DFT results

crystal & symmetry & case & lab value & method & remark & γ_surf [J/m²] \\
\hline
C40 TaSi2 & #180 & (0001) facet, thickness t = 6.6 Å & - & DFT-PBE & - & 2.33 \\
YNbO4 & #4 & (100) facet, thickness t = 10.4 Å & - & DFT-PBE & - & 0.84 \\
SnO2 & #137 & (100) facet, thickness t = 10.8 Å & - & rigid-ion Morse (force field) & - & 1.79 \\
Si2CGe & #156 & (11-20) facet, thickness t = 3.4 Å & - & PET-OMAD-S (machine-learned potential) & - & 0.60 \\
Ga2Al2C3 & #166 & (11-20) facet, thickness t = 8.4 Å & - & DFT-PBE & - & 1.54 \\
WC-type WN & - & (11-20) facet, thickness t = 7.2 Å & - & revPBE & doubtful: it includes the strain energy of another functional's geometry & 1.75 \\
ScGaAlN3 & #107 & (110) facet, thickness t = 4.3 Å & - & DFT (LDA) & doubtful: it includes the strain energy of another functional's geometry & 1.26 \\
fluorite-type CoSi2 & - & (111) facet, thickness t = 18.6 Å & - & DFT-PBEsol & doubtful: it includes the strain energy of another functional's geometry & 1.77 \\
α-Ga2O3 & - & (0001) facet, thickness t = 9.1 Å & - & rSCAN & doubtful: it includes the strain energy of another functional's geometry & 1.37 \\
PdPb2 & I4/mcm & (101) surface, 11.3 Å film & - & PET-MAD-S 1.6 (machine-learned potential) & - & 0.58 \\
Y2O2Te & #139 & (100) facet, thickness t = 9.7 Å & - & LDA (VWN) & doubtful: it includes the strain energy of another functional's geometry & 1.45 \\
Ni2PdSb4 & #12 & (001) facet, thickness t = 15.9 Å & - & DFT-PBEsol & - & 0.63 \\
Ni & Fm-3m & (111) surface, 6.1 Å film & Ni (Fm-3m): mean surface energy 1.94 J/m² (at melting point, in vacuum, zero creep) & DFT-r2SCAN & doubtful & 2.08 \\
Mn2NiAu & #123 & (110) facet, thickness t = 4.2 Å & - & PET-OMat-S (machine-learned potential) & - & 1.35 \\
TaNb & Cmmm & (010) surface, 13.9 Å film & - & DFT-PBEsol & - & 2.44 \\
SrZnO2 & #62 & (001) facet, thickness t = 5.6 Å & - & rigid-ion Morse (force field) & - & 1.08 \\
InGaO3 II & - & (10-10) facet, thickness t = 5.8 Å & - & PBE+D3(BJ) & doubtful: it includes the strain energy of another functional's geometry & 1.10 \\
B2 NiAl & #221 & (110) facet, thickness t = 6.1 Å & - & DFT-PBEsol & doubtful: it includes the strain energy of another functional's geometry & 1.85 \\
NaBaP & #189 & (10-10) facet, thickness t = 13.6 Å & - & DFT-PBE & doubtful: it includes the strain energy of another functional's geometry & 0.55 \\
Mg3Sn & #221 & (111) facet, thickness t = 7.7 Å & - & revPBE+D3(BJ) & doubtful: it includes the strain energy of another functional's geometry & 0.92 \\
ordered Ga0.2Al0.8As & #82 & (100) facet, thickness t = 4.5 Å & - & DFT-PBE & doubtful: it includes the strain energy of another functional's geometry & 1.18 \\
antifluorite Li2S & #225 & (110) facet, thickness t = 4.0 Å & - & PET-OMAD-S (machine-learned potential) & - & 0.54 \\
MoCrC2 & #164 & (10-10) facet, thickness t = 7.3 Å & - & DFT-r2SCAN & doubtful: it includes the strain energy of another functional's geometry & 2.28 \\
C40 NbSi2 & P6222 & (0001) surface, 8.8 Å film & - & PET-MAD-S 1.6 (machine-learned potential) & - & 2.25 \\
TaTiC2 & #123 & (110) facet, thickness t = 6.6 Å & - & DFT-PBE & - & 1.52 \\
PdTeSe & #12 & (001) facet, thickness t = 11.5 Å & - & DFT-PBE & - & 0.36 \\
NiZnGa4 & C2/m & (100) surface, 13.3 Å film & - & DFT (LDA) & doubtful: it includes the strain energy of another functional's geometry & 1.01 \\
Si2C & #20 & (010) facet, thickness t = 7.3 Å & - & BLYP & doubtful: it includes the strain energy of another functional's geometry & 0.99 \\
rhombohedral GeSe & - & (11-20) facet, thickness t = 11.7 Å & - & MACE-MPA-0 (machine-learned potential) & - & 0.17 \\
ordered HgSe0.5Te0.5 & #156 & (11-20) facet, thickness t = 4.4 Å & - & DFT (LDA) & - & 0.20 \\
Sr2CuO2Br2 & #139 & (100) facet, thickness t = 8.0 Å & - & DFT (LDA) & - & 1.07 \\
ordered Ba0.5Ca0.5F2 & #166 & (11-20) facet, thickness t = 4.1 Å & - & PW91 & doubtful: it includes the strain energy of another functional's geometry & 0.29 \\